DFT results

Q: What does r²SCAN+rVV10 give for Mn₂NI (Pna2₁)?
A: The V/N is 20.2 Å³ per atom.

Q: What does DFT-r2SCAN give for Cs2BaPuO6 (Fm-3m)?
A: The mass density is 6.26 g/cc, the ΔE vs. competing phases is 53 meV/atom and the energy of cohesion is 4.68 eV/atom.

Task: estimate the PBE0 result for CsBiF₆ (R3̄).
Answer: computed band gap Eg 6.69 eV

Task: estimate the r²SCAN+rVV10 result for hR3-CaSi₂.
Answer: formation energy from the elements -0.44 eV/atom
In experiments on CaSi2 (C12, R-3m), the formation enthalpy is -151 kJ/mol (298 K).

Q: What does DFT-r2SCAN give for RbPdCrF₆ (Imma)?
A: The V/N is 15.7 Å³ per atom.

Task: estimate the DFT-r2SCAN result for Zn₇In₁₁Ge₇P₂₅ (P1).
Answer: V/N 22.3 Å³ per atom

Task: estimate the DFT-PBE result for GdLuO3 (Pnma).
Answer: net magnetic moment μ 0.00 Bohr magnetons per atom

Task: estimate the HSEsol result for Li₃LaO₃ (R3̄).
Answer: V/N 12.1 Å³ per atom

Q: What does DFT-r2SCAN give for Rb2PbTa2O7 (I4/mmm)?
A: The formation energy from the elements is -2.59 eV/atom.

Q: What does DFT-PBE give for ZrTaRu₂ (Fm3̄m) (nonmagnetic calculation)?
A: The mass density is 11.82 g/cc, the energy of cohesion is 7.43 eV/atom and the D(EF) is 0.87 per eV per atom.

Task: estimate the DFT-r2SCAN result for LaNbReO₆ (C2/m).
Answer: formation energy from the elements -2.75 eV/atom

Task: estimate the HSEsol result for CdAl₂Te₄ (I4̄2m).
Answer: net magnetic moment μ 0.00 Bohr magnetons per atom